DFT results

formula; space group; theory; result
Ba2Pt; No. 62; LDA; computed bandgap 0.00 eV
NaZn2ScO4; No. 166; a calculation of effective masses (r2SCAN on HSE06's structure, without spin-orbit coupling); "mean hole effective mass m_h* 1.83 m₀; conduction-band density of states effective mass 0.35 m₀; effective electron mass m_n* in the direction of lowest mass 0.32 m₀; m*_e along the heaviest axis 0.42 m₀; splitting between the lowest and next conduction bands at the conduction band minimum 1.46 eV; density of states effective mass of holes m_dh 3.53 m₀"